First-principles data

| formula | space group | functional | PBEsol E_g of the non-f bands at the Hubbard-I valence [eV] |
|---|---|---|---|
| CuMgSm₄ | F4̄3m, cubic | PBEsol | 0.0 |
| Eu₂O₂Se | P3̄m1, trigonal | PBEsol | 1.7 |
| BiEuGeO₆ | P312, trigonal | PBEsol | 2.0 |